Computed values

Formula; Space group; Functional; Remark; Mean Fermi velocity [10⁵ m/s]
Sr2IrGa; R3m; HSE06; doubtful; 4.626